Simulation summary

HSE06 run on 2H-AlN, point defect Zn_Al, charge +1, spin 1, about Cs symmetry, nucleus: Al with 4 N at 1.87 to 1.93 Å, 1.93 Å from the atom with the most spin (remark: the isotropic part lacks core polarization) finished: isotropic ²⁷Al HFCC = -10.1 MHz, axial part b of the aluminum-27 hyperfine interaction (A∥ = A_iso + 2b) = 0.73 MHz